[transition-state theory on r2SCAN+rVV10] clean (111) facet of Cu, reaction Hf(MeCp)2Me2 → C14H19Hf* + H* (by C-H scission; Hf(MeCp)2Me2 = dimethylbis(methylcyclopentadienyl)hafnium), cell footprint 1.48 nm², gas pressure set to 10 Pa (remark: this method missed its lab check on sticking probabilities; assumes that the H is carried off): log10 of the net rate per site in s⁻¹ at 150 °C, ignoring competing reactions = -0.9, log10 of the net rate per site in s⁻¹ at 250 °C, ignoring competing reactions = -0.5, log10 of the net rate per site in s⁻¹ at 350 °C, ignoring competing reactions = -0.5, log10 of the net rate per site in s⁻¹ at 450 °C, ignoring competing reactions = -0.4
[transition-state theory on optB88-vdW//r2SCAN+rVV10] hydroxylated (0001) face of hexagonal wurtzite ZnO with OH in bridging positions at 5.6 groups per nm², reaction C4H9S* → C4H8 + SH* at a full inhibitor layer of butanethiol (bound by BuSH + OH* → C4H9S* + H2O; 5.5 per nm²), 1.44 nm² surface unit cell (remark: r2SCAN+rVV10 missed its lab check on layers' densities and losses; the polar slab has an unscreened field): log10 of the net rate per site in s⁻¹ at 150 °C, ignoring competing reactions = -16.9, log10 of the net rate per site in s⁻¹ at 250 °C, ignoring competing reactions = -11.0, log10 of the net rate per site in s⁻¹ at 350 °C, ignoring competing reactions = -6.9, log10 of the net rate per site in s⁻¹ at 450 °C, ignoring competing reactions = -4.0
[transition-state theory on optB88-vdW//r2SCAN+rVV10] bare TiN(100), reaction Cu(dmap)2 → C10H23CuN2O2* + H* (by C-H scission, with the H going to the surface's N; Cu(dmap)2 = bis(1-dimethylamino-2-propoxo)copper), 1.78 nm² cell, gas at 10 Pa (remark: r2SCAN+rVV10 missed its lab check on sticking probabilities; the adsorbed molecule has a nearly broken bond; the product can fall back, so it assumes a further step that takes 1 s; with estimated vibrations): log10 of the net rate per site in s⁻¹ at 150 °C, ignoring competing reactions = -16.0, log10 of the net rate per site in s⁻¹ at 250 °C, ignoring competing reactions = -12.9, log10 of the net rate per site in s⁻¹ at 350 °C, ignoring competing reactions = -10.8, log10 of the net rate per site in s⁻¹ at 450 °C, ignoring competing reactions = -9.3
[transition-state theory on r2SCAN+rVV10] Ru(0001) with O adatoms occupying 25% of the hcp hollow sites in a (2×2) array, reaction Ru(EtCp)2 → C14H17Ru* + H* (by C-H scission, on the surface's metal atoms; Ru(EtCp)2 = bis(ethylcyclopentadienyl)ruthenium) at a full inhibitor layer of butanethiol (bound by BuSH → C4H9S* + ½ H2; 5.7 per nm²), cell footprint 1.76 nm², gas pressure set to 10 Pa (remark: not checked against measurements; from a constrained structure, not a true saddle; the final products' energy is unknown; with estimated vibrations): log10 of the net rate per site in s⁻¹ at 150 °C, ignoring competing reactions = -60.8, log10 of the net rate per site in s⁻¹ at 250 °C, ignoring competing reactions = -49.2, log10 of the net rate per site in s⁻¹ at 350 °C, ignoring competing reactions = -41.4
[transition-state theory on optB88-vdW//r2SCAN+rVV10] amorphous SiO2 with 4.1 OH per nm², reaction [C7H5O2]* + Ru(EtCp)2 → EtCp* + [C7H5O2]Ru(EtCp) (Ru(EtCp)2 = bis(ethylcyclopentadienyl)ruthenium) at a full inhibitor layer of benzoic acid (bound by PhCOOH + OH* → C7H5O2* + H2O; 3.4 per nm²), 1.45 nm² cell, gas at 10 Pa (remark: not checked against measurements; from a constrained structure, not a true saddle; one patch of a glass that a learned potential made; the final products' energy is unknown; the slab has a lower form; with estimated vibrations): log10 of the net rate per site in s⁻¹ at 150 °C, ignoring competing reactions = -56.3, log10 of the net rate per site in s⁻¹ at 250 °C, ignoring competing reactions = -46.2, log10 of the net rate per site in s⁻¹ at 350 °C, ignoring competing reactions = -39.3
[transition-state theory on optB88-vdW//r2SCAN+rVV10] clean (110) facet of Mo, reaction C4H10N* + H2 → BuNH2 + H* at a full inhibitor layer of butylamine (bound by BuNH2 → C4H10N* + ½ H2; 5.9 per nm²), cell footprint 1.54 nm², gas pressure set to 10 Pa (remark: r2SCAN+rVV10 missed its lab check on layers' densities and losses; a barrierless path may exist; a higher saddle may lie on the way; the loss may only thin the layer): log10 of the net rate per site in s⁻¹ at 150 °C, ignoring competing reactions = -9.0, log10 of the net rate per site in s⁻¹ at 250 °C, ignoring competing reactions = -3.8, log10 of the net rate per site in s⁻¹ at 350 °C, ignoring competing reactions = -1.5, log10 of the net rate per site in s⁻¹ at 450 °C, ignoring competing reactions = -0.5
[transition-state theory on optB88-vdW//r2SCAN+rVV10] β-Si3N4(0001) with 6.0 OH and 6.0 NH per nm², carrying the product of O-H* + Mo(NtBu)2(NMe2)2 → O-Mo(NtBu)2(NMe2)* + HNMe2, reaction Mo(NtBu)2(NMe2)* + H2 → MoH(NtBu)(NHtBu)(NMe2)*, 1.50 nm² cell, gas at 10 Pa (remark: not checked against measurements; a lower path may exist; the precursor's own reaction is doubtful; the product can fall back, so it assumes a further step that takes 1 s; the slab has a lower form; with estimated vibrations): log10 of the net rate per site in s⁻¹ at 150 °C, ignoring competing reactions = -15.7, log10 of the net rate per site in s⁻¹ at 250 °C, ignoring competing reactions = -13.6, log10 of the net rate per site in s⁻¹ at 350 °C, ignoring competing reactions = -13.3, log10 of the net rate per site in s⁻¹ at 450 °C, ignoring competing reactions = -13.1
[transition-state theory on rev-vdW-DF2//r2SCAN+rVV10] clean (110) facet of W, reaction Ru(EtCp)2 → C14H17Ru* + H* (by C-H scission; Ru(EtCp)2 = bis(ethylcyclopentadienyl)ruthenium) at a full inhibitor layer of butanethiol (bound by BuSH → C4H9S* + ½ H2; 6.1 per nm²), cell footprint 1.48 nm², gas pressure set to 10 Pa (remark: not checked against measurements; from a constrained structure, not a true saddle; the final products' energy is unknown; with estimated vibrations): log10 of the net rate per site in s⁻¹ at 150 °C, ignoring competing reactions = -67.8, log10 of the net rate per site in s⁻¹ at 250 °C, ignoring competing reactions = -55.2, log10 of the net rate per site in s⁻¹ at 350 °C, ignoring competing reactions = -46.6
[transition-state theory on r2SCAN+rVV10] amorphous HfO2 with 6.7 OH per nm², reaction [C8H17S]* + Hf(NMe2)4 → NMe2* + [C8H17S]Hf(NMe2)3 (Hf(NMe2)4 = tetrakis(dimethylamido)hafnium) at a full inhibitor layer of 1-octanethiol (bound by OctSH + OH* → C8H17S* + H2O; 4.2 per nm²), less one molecule per cell,, 1.19 nm² cell, gas at 10 Pa (remark: not checked against measurements; from a constrained structure, not a true saddle; one patch of a glass that a learned potential made; the products lie above the transition state; the separated products may be too high; with estimated vibrations): log10 of the net rate per site in s⁻¹ at 150 °C, ignoring competing reactions = -8.4, log10 of the net rate per site in s⁻¹ at 250 °C, ignoring competing reactions = -8.2, log10 of the net rate per site in s⁻¹ at 350 °C, ignoring competing reactions = -8.2
[transition-state theory on r2SCAN+rVV10] amorphous Al2O3 with 7.2 OH per nm², reaction O-H* + MoO2Cl2 → O-MoO2Cl* + HCl at a full inhibitor layer of (dimethylamino)dimethyl(3,3,3-trifluoropropyl)silane (bound by SiMe2(C2H4CF3)(NMe2) + H* → SiC5H10F3* + C2H7N; 1.8 per nm²), less one molecule per cell,, 1.11 nm² cell, gas at 10 Pa (remark: not checked against measurements; one patch of a glass that a learned potential made; the slab has a lower form; with estimated vibrations): log10 of the net rate per site in s⁻¹ at 250 °C, ignoring competing reactions = 4.1, log10 of the net rate per site in s⁻¹ at 400 °C, ignoring competing reactions = 4.0, log10 of the net rate per site in s⁻¹ at 550 °C, ignoring competing reactions = 3.5
[transition-state theory on optB88-vdW//r2SCAN+rVV10] hydroxylated m-ZrO₂(-111) with 4.5 bridging OH/nm², reaction [C2H5O]* + Ru(tmm)(CO)3 → [C2H5O]Ru(tmm)(CO)2* + CO (Ru(tmm)(CO)3 = tricarbonyl(trimethylenemethane)ruthenium) at a full inhibitor layer of ethanol (bound by EtOH + OH* → C2H5O* + H2O; 4.5 per nm²), cell footprint 1.33 nm², gas pressure set to 10 Pa (remark: not checked against measurements; an unconfirmed saddle; with estimated vibrations): log10 of the net rate per site in s⁻¹ at 150 °C, ignoring competing reactions = -20.1, log10 of the net rate per site in s⁻¹ at 250 °C, ignoring competing reactions = -16.4, log10 of the net rate per site in s⁻¹ at 350 °C, ignoring competing reactions = -13.9
[transition-state theory on r2SCAN+rVV10] model Ru native oxide: disordered RuO₂ overlayer on Ru(0001), 3.8 OH per nm², reaction O-H* + MoO2Br2 → O-MoOBr2(OH)*, cell footprint 1.57 nm², gas pressure set to 10 Pa (remark: this method missed its lab check on sticking probabilities; a structure isn't fully relaxed; includes a change of the surface's moments; one patch of a glass that a learned potential made; other bonds change too; the adsorbed molecule has a nearly broken bond; the product can fall back, so it assumes a further step that takes 1 s; with estimated vibrations): log10 of the net rate per site in s⁻¹ at 150 °C, ignoring competing reactions = -13.6, log10 of the net rate per site in s⁻¹ at 250 °C, ignoring competing reactions = -10.9, log10 of the net rate per site in s⁻¹ at 350 °C, ignoring competing reactions = -9.1, log10 of the net rate per site in s⁻¹ at 450 °C, ignoring competing reactions = -7.8
[transition-state theory on r2SCAN+rVV10] bare Si-Co-Si-terminated CoSi₂(111) surface, reaction MoCl5 → MoCl4* + Cl* at a full inhibitor layer of butanethiol (bound by BuSH → C4H9S* + H*; 3.6 per nm²), cell footprint 1.10 nm², gas pressure set to 10 Pa (remark: not checked against measurements; a product has no bond to the surface, and might desorb; each molecule is taken to wait as the bound ion; from a constrained structure, not a true saddle; the adsorbed precursor is ionized, so this holds only at about one per cell; the product can fall back, so it assumes a further step that takes 1 s; with estimated vibrations): log10 of the net rate per site in s⁻¹ at 250 °C, ignoring competing reactions = -2.3, log10 of the net rate per site in s⁻¹ at 400 °C, ignoring competing reactions = -2.7, log10 of the net rate per site in s⁻¹ at 550 °C, ignoring competing reactions = -4.6
[transition-state theory on rev-vdW-DF2//r2SCAN+rVV10] Si-OH/Ge-H-terminated Si₀.₅Ge₀.₅(100), every dimer having OH on its Si and H on its Ge, on alternate sides of the row, reaction Ru(EtCp)2 → Ru(EtCp)* + EtCp* (with further changes of bonds, opening one of the surface's Si-Ge bonds; Ru(EtCp)2 = bis(ethylcyclopentadienyl)ruthenium), cell footprint 1.22 nm², gas pressure set to 10 Pa (remark: this method missed its lab check on sticking probabilities; a higher saddle may lie on the way; crowded by its periodic images; one random arrangement of the alloy; other bonds change too; the product can fall back, so it assumes a further step that takes 1 s; with estimated vibrations): log10 of the net rate per site in s⁻¹ at 150 °C, ignoring competing reactions = -30.2, log10 of the net rate per site in s⁻¹ at 250 °C, ignoring competing reactions = -24.6, log10 of the net rate per site in s⁻¹ at 350 °C, ignoring competing reactions = -21.0, log10 of the net rate per site in s⁻¹ at 450 °C, ignoring competing reactions = -19.8
[transition-state theory on rev-vdW-DF2//r2SCAN+rVV10] wurtzite CoO(0001) with 5.7 bridging OH per nm² (a model of native cobalt oxide), reaction Ru(tmm)(CO)3 → Ru(tmm)(CO)2* + CO (Ru(tmm)(CO)3 = tricarbonyl(trimethylenemethane)ruthenium) at a full inhibitor layer of ethanol (bound by EtOH + OH* → C2H5O* + H2O; 5.7 per nm²), cell footprint 1.40 nm², gas pressure set to 10 Pa (remark: not checked against measurements; from a constrained structure, not a true saddle; the final products' energy is unknown; the inhibitors move aside, over an unknown barrier; this method nearly closes the oxide's gap; with estimated vibrations): log10 of the net rate per site in s⁻¹ at 150 °C, ignoring competing reactions = -45.8, log10 of the net rate per site in s⁻¹ at 250 °C, ignoring competing reactions = -37.2, log10 of the net rate per site in s⁻¹ at 350 °C, ignoring competing reactions = -31.3